Computed values

Q: What does r²SCAN+rVV10 give for the reaction Mg-O + HF → Mg-F + H-O of one molecule with one Mg-O bond in MgAl2O4 (amorphous) (at one 2.01 Å bond picked for a low transition state, with the attacked Mg bonded to 5 O, and the leaving O to 2 Al and 1 Mg at angles of 98° and 151° to the bond, at the transition state) (remark: a learned potential made the glass; the attacked bond doesn't fully break)?
A: The imag. freq. (rest of host fixed) is 48 1/cm, the d(Mg–O) between the attacked and leaving atoms is 2.10 angstrom, the Mg···F separation of the attacked centre and the guest molecule's F is 2.86 angstrom, the interatomic distance between the reacting molecule's F and the migrating H is 1.02 angstrom and the leaving O–transferred H separation is 1.39 angstrom.

Task: estimate the r²SCAN+rVV10 result for the reaction Ge-Se + HBr → Ge-Br + H-Se of one molecule with one Ge-Se bond in GeSe2 (amorphous) (transition state for one 2.5 Å Ge–Se bond chosen for a low TS energy, attacked Ge bonded to 3 Se, leaving Se bonded to 2 Ge with a bond angle of 93°) (remark: a learned potential made the glass).
Answer: imag. freq. (rest of host fixed) 40 1/cm, d(Ge–Se) between the attacked and leaving atoms 3.18 angstrom, Ge···Br separation of the attacked centre and the guest molecule's Br 3.28 angstrom, interatomic distance between the reacting molecule's Br and the migrating H 1.67 angstrom and leaving Se–transferred H separation 1.76 angstrom

Q: What does r²SCAN+rVV10 give for the reaction Nb-O + NH3 → Nb-NH2 + H-O of one molecule with one Nb-O bond in amorphous Nb2O5 (at one 1.84 Å bond picked for a low transition state, with the attacked Nb bonded to 5 O, and the leaving O to 2 Nb at an angle of 132° to the bond, at the transition state) (remark: a learned potential made the glass; other bonds change too)?
A: The imag. freq. (rest of host fixed) is 778 1/cm, the d(Nb–O) between the attacked and leaving atoms is 3.79 angstrom, the Nb···N separation of the attacked centre and the guest molecule's N is 2.18 angstrom, the interatomic distance between the reacting molecule's N and the migrating H is 1.40 angstrom and the leaving O–transferred H separation is 1.11 angstrom.